DFT results

| Crystal | Symmetry | Case | Functional | Remark | Result |
|---|---|---|---|---|---|
| hydroxylated wurtzite ZnO(0001), with 5.6 bridging OH per nm² | - | band of the O-H stretch of OH bonded to three Zn (3 modes per cell) at the reacting site before the step O-H* + MoO2Cl2 → O-MoO2Cl* + HCl, 1.1 nm² cell | GGA-PBEsol | the slab has an unscreened polarization field | mean internuclear distance r of the bonds taking part in the stretch 0.971 Å |
| substitutional P at a site 2.1 Å below the Cu(111) surface | - | - | RPBE on rescaled rev-vdW-DF2 geometries | the same calculation in rev-vdW-DF2 missed its lab check on pure metals | P-on-Cu defect formation energy E_f (chemical potentials: gas-phase PH3 − 3/2 H2 for P, elemental solid for Cu) 0.34 eV; E_seg (vs. equivalent site 4.1 Å deep, negative when this site is preferred) 0.01 eV |
| gaseous Mo(PMe3)2 | - | name: bis(trimethylphosphine)molybdenum | ωB97M-V//ωB97X-D3(BJ) | - | ΔE_relax (cation, neutral geometry → cation geometry) -0.10 eV |
| exchange reaction SiHCl3(g) + SiH2I2(g) → SiHCl2I(g) + SiH2ClI(g) | - | - | transition-state theory with Eckart tunneling on PBE0-D3(BJ)//ωB97X-D3(BJ) | not checked against measurements | log₁₀[k_∞(100 °C)/(cm³ molec⁻¹ s⁻¹)] -36.0; log₁₀[k_∞(200 °C)/(cm³ molec⁻¹ s⁻¹)] -31.5; log₁₀[k_∞(300 °C)/(cm³ molec⁻¹ s⁻¹)] -28.6; log₁₀[k_∞(400 °C)/(cm³ molec⁻¹ s⁻¹)] -26.5 |
| (11-20)-oriented 180° domain wall in InN with the wurtzite structure | - | armchair inversion domain wall, biaxial strain of -2% normal to the polar axis | HSE06 on r2SCAN+rVV10 geometries | not checked against measurements; small changes of the gap are unreliable | theoretical electronic band gap (of a single domain, on the supercell's k-mesh) 0.71 eV; theoretical electronic band gap (with the walls, on the supercell's k-mesh) 0.78 eV; valence-band offset relative to a single domain 0.00 eV; conduction band edge relative to a single domain's 0.06 eV |
| V3S | I-42m | r2SCAN structure | GGA-PBEsol | - | v_F (Fermi-surface average) 1.51 ×10⁵ m/s |
| cuprite cuprous oxide | - | V(O)-V(O), net charge 0 e | r²SCAN | such values missed their lab check | mean initial-state O 1s binding energy shift of 6 atoms at 3.3 Å from the defect centre, relative to the pristine crystal -0.14 eV; mean initial-state O 1s binding energy shift of 2 atoms at 5.3 Å from the defect centre, relative to the pristine crystal -0.20 eV |
| polar orthorhombic (Pca21) ZrO2 with Ge on 6.25% of the cation sites | - | polar-phase (001) in-plane lattice, ε_∥ = -3%, this phase in its lowest-energy epitaxial orientation, single quasirandom Zr30Ge2O64 supercell | HSE06 on r2SCAN+rVV10 geometries | not checked against measurements | theoretical electronic band gap (counting any defect levels) 5.43 eV |
| bare Co(0001) | - | N atom (in N2; bonded to N) of reacted N2O (split into N2 (on Co) and O (on Co)), coverage 1.19 per nm² | r2SCAN ΔSCF on r2SCAN+rVV10 geometries | other products may be lower | N 1s core-level binding energy (CLBE, Fermi-level reference, aligned to one measured peak) 398.91 eV |
| Hf3As2 | Pnma | structure optimized with r2SCAN, axes chosen so that a > c > b | r2SCAN + spin-orbit coupling | - | ballistic conductance per unit area across the (001) plane 0.218 ×10¹⁵ S/m²; ballistic conductance per unit area across the (100) plane 0.191 ×10¹⁵ S/m²; ballistic conductance per unit area across the (010) plane 0.197 ×10¹⁵ S/m²; ballistic conductance per unit area across the (110) plane 0.198 ×10¹⁵ S/m²; ballistic conductance per unit area across the (101) plane 0.207 ×10¹⁵ S/m²; ballistic conductance per unit area across the (011) plane 0.207 ×10¹⁵ S/m² |
| individual Ru atom on the (0001) surface of Zn | - | - | r2SCAN+rVV10 | the adatom is partly embedded, or the surface buckles under it | distance to the closest Zn atom at the energetically most favorable site 2.26 Å; vertical distance above the outermost atom of the clean surface, at the minimum-energy site 1.35 Å; Bader partial charge at the energetically preferred site -0.50 e; absolute Hirshfeld spin moment of the adatom at its most stable site 0.00 Bohr magnetons |
| disilicon dinitride oxide | Cmc2_1 | N(O)-F(O), charge 0, atom: N with 2 Si at 1.62 Å, part of the defect | r2SCAN ΔSCF | such values missed their lab check | N 1s core-level shift relative to the perfect crystal -2.68 eV; initial-state term of ΔE_B(N 1s) (defective minus perfect crystal) -2.39 eV; final-state relaxation contribution to the N 1s BE shift from the perfect-lattice value -0.29 eV |
| reaction Pt(CO)2(PH3)(g) → Pt(CO)2(g) + PH3(g) | - | - | B2GP-PLYP-D3(BJ)//ωB97X-D3(BJ) | not checked against measurements | energy required to break the bond at T = 0 K 0.99 eV |
| amorphous oxide with a metal composition of In:Ga:Zn = 4:2:3 | - | O atom (bonded to 2 In and 1 Zn at 1.87 to 2.13 Å), pristine structure from quench run 5 | HSE06 on r2SCAN geometries | such values missed their lab check; a learned potential made the glass | C_Q(¹⁷O) 4.36 MHz |
| electron-impact cracking of SiBr2I2 gas to SiBr2I⁺ + I + 2e⁻ | - | - | ωB97M-V//ωB97X-D3(BJ) | not checked against measurements | thermochemical threshold E_th(0 K) 10.30 eV |
| gaseous SnCl(OH)3⁺ | - | doublet, cation of: chlorotrihydroxotin | ωB97X-D3(BJ) | - | interatomic distance d(Sn-Cl) 2.225 Å; shortest centre–ligand Sn–O bond distance 1.890 Å; longest Sn–O distance from the central atom to a ligand 2.008 Å; Cl-Sn-O bond angle (min.) 113 deg; widest angle at tin between Sn–Cl and Sn–O bonds 127 deg; min ∠O-Sn-O 68 deg |
| a Si vacancy near the interface of pseudomorphic Si0.75Ge0.25 on Si(001) | - | 0.7 Å into the Si0.75Ge0.25 from interface 1, at a site bonded to 1 Ge + 3 Si | HSE06 | one site in one model; this method missed its lab check | trap energy E_T − E_V for the -1/-2 transition, referenced to the Si valence band 0.95 eV; (-1/-2) charge transition level below the CBM of Si 0.17 eV |
| amorphous SiO2 with an areal OH density of 4.1 groups/nm² | - | reaction O-H* + SiHCl3 → O-SiHCl2* + HCl (first ligand exchange), 1.45 nm² supercell | HSE06-D3(BJ)//r2SCAN+rVV10 | r2SCAN+rVV10 missed its lab check on barriers; one patch of a glass that a learned potential made | activation barrier from the adsorbed state 1.08 eV; apparent barrier referenced to separated reactants 0.30 eV; ΔE‡_rev (adsorbed products) 0.95 eV; maximum uphill energy along the full pathway through desorption, from any state to any later one 1.08 eV |
| gaseous ZrF4(AsH3) | - | name: (arsine)tetrafluorozirconium | ωB97X-D3(BJ) | - | ∠(F–Zr–F)_max 116 deg |
| 4H-SiC | P63mc | B on C's site next to interstitial F, 4H polytype, charge +1, spin 1/2, on the quasi-cubic site of C, about Cs symmetry, nucleus: Si with 3 C at 1.87 to 1.90 Å and 1 B at 1.92 Å, 1.92 Å from the atom with the most spin, mean of 2 alike | PBEsol on HSE06 geometries | - | ∫(ρ↑ − ρ↓) dV over the atom's Voronoi cell 0.019 electrons |
| 2D SnS (monolayer, SnS prototype) | - | biaxial strain of +1%, optimized from a polar starting geometry | r²SCAN | not checked against measurements | lattice constant along the armchair direction 4.530 Å; lattice constant along the zigzag direction 3.986 Å; thickness from atomic positions (z_max − z_min) 2.92 Å; ferroelectric displacement of the metal atoms in the armchair direction 0.543 Å; in-plane 2D electric polarization 389 pC/m; mean effective charge of a metal cation over its polar off-centre shift 4.0 e |
| a-HfO2-coated a-In3GaZn2O8 | - | O vacancy with added F (charge +1; 0.6 Å into the amorphous In3GaZn2O8 from the interface; nearest its centre are F at 0.0 Å, Zn at 2.0 Å and Hf at 2.2 Å) in a stack | PBEsol on HSE06 geometries | atoms' shifts narrowly missed their lab check; one small model of the interface; includes a wider rearrangement of the stack | initial-state O 1s XPS shift produced by the defect at a single atomic site 3.7 Å from its center 0.05 eV; initial-state Zn 2p XPS shift produced by the defect at a single atomic site 3.7 Å from its center 0.05 eV; initial-state Hf 4f XPS shift produced by the defect at a single atomic site 3.8 Å from its center 0.15 eV; initial-state Zn 2p XPS shift produced by the defect at a single atomic site 3.9 Å from its center -0.10 eV |
| P42/nmc-phase HfO2 whose cation sites are 12.5% Sc and whose O sites are 3.12% vacant, the vacancies compensating the dopant | - | polar-phase (111) in-plane lattice, ε_∥ = -2%, this phase in its lowest-energy epitaxial orientation, single quasirandom Hf28Sc4O62 supercell | GGA-PBEsol | not checked against measurements; the tetragonal cell is distorted, and is tetragonal only on average | mean high-frequency relative permittivity 5.08 |
| m-HfO2(-111), clean surface | - | etch step *Hf + *OH + HBr(g) → *Hf-Br + H2O(g) (HBr turning OH into H2O; once the site has reacted with 1 HBr), 1.31 nm² supercell | HSE06-D3(BJ)//r2SCAN+rVV10 | not checked against measurements; other bonds change too | effective activation energy E_a,eff (largest uphill climb from any state to a later one, desorption included) 0.63 eV |
| atomic F adsorbed on Mo(111) | - | - | r2SCAN+rVV10//rev-vdW-DF2 | the same calculation in rev-vdW-DF2 missed its lab check on binding energies | ΔG of adsorption at 200 °C and a pressure of 10 Pa, harmonic adsorbate model -4.25 eV; ΔG of adsorption at 300 °C and a pressure of 10 Pa, harmonic adsorbate model -4.05 eV; ΔG of adsorption at 400 °C and a pressure of 10 Pa, harmonic adsorbate model -3.85 eV |
| gas-phase dissociative ionization e⁻ + Pt(CO)2(NCMe) → Pt(CO)(NCMe) + CO⁺ + 2 e⁻ | - | NCMe: acetonitrile | ωB97M-V//ωB97X-D3(BJ) | not checked against measurements | thermochemical threshold E_th(0 K) 14.83 eV |
| wurtzite AlN | P63mc | As on Al's site, charge -2, As relaxed off the site, no free-carrier scattering, 1e20 defects/cm³ | r2SCAN + T-matrix and Boltzmann transport | this method missed its lab check on dopants that give free carriers | average phonon-defect scattering rate at 2 THz due to the mass difference only 0.43 ns⁻¹; average phonon-defect scattering rate at 3 THz due to the mass difference only 2.9 ns⁻¹; average phonon-defect scattering rate at 4 THz due to the mass difference only 15 ns⁻¹; average phonon-defect scattering rate at 6 THz due to the mass difference only 180 ns⁻¹; average phonon-defect scattering rate at 8 THz due to the mass difference only 60 ns⁻¹; average phonon-defect scattering rate at 12 THz due to the mass difference only 56 ns⁻¹ |
| a bilayer of WSSe (S-W-Se from the bottom) on MoSSe (Se-Mo-S from the bottom) midway between AbA BaB and AbA CbC stacking | - | sites lettered from the bottom, anions in capitals, strained to a common lattice | rev-vdW-DF2 | not checked against measurements; sensitive to the choice of valence shells | energy relative to AbA BaB stacking 19.08 meV per unit cell; d_int (distance between the layers' facing atomic planes) 3.134 Å |
| interstitial Mg in amorphous Zr2Al2O7 | - | ε_F = E_g/2, referenced to the VBM | HSE06 on r2SCAN geometries | not checked against measurements; a learned potential made the glass | minimum-energy charge state q 2 e |
| electron-impact cracking of SiFCl3 gas to SiCl3⁺ + F + 2e⁻ | - | - | CCSD(T)//ωB97X-D3(BJ) | not checked against measurements | thermochemical threshold E_th(0 K) 14.50 eV |
| diamond cubic silicon | Fd-3m | N(Si), energetically preferred configuration in each charge state | DD-r2SCAN | - | relaxation volume of the defect with charge 0 -18.6 Å3; rate of change of formation energy with (001) in-plane biaxial tensile strain at charge 0 145 meV/%; strain derivative of the defect formation energy for uniaxial stress along [110] (tensile strain positive), charge state 0, minimum over defect orientations 7 meV/%; strain derivative of the defect formation energy for uniaxial stress along [110] (tensile strain positive), charge state 0, maximum over defect orientations 129 meV/% |
| self-trapped holes (a peroxide at charge +2) in amorphous Ga2O3 | - | charge +2, as a peroxide ion, with O bonded to Ga at 2.15 Å, Ga at 2.19 Å, and O bonded to Ga at 1.93 Å, Ga at 2.01 Å | r²SCAN | a learned potential made the glass | d(O–O) 1.488 Å; largest harmonic vibrational wavenumber with only the defect atoms free to move 836 cm^-1; mean atoms-in-molecules (AIM) charge of that oxygen -0.70 e |